{"compound": "Ga4TeSe3", "space_group": "P3m1", "method": "HSE06 hybrid DFT", "remark": "doubtful: it includes the strain energy of another functional's geometry", "configurational energy relative to the ordered P-3m1 structure containing 17% unlike pairs [meV per atom]": -0.238}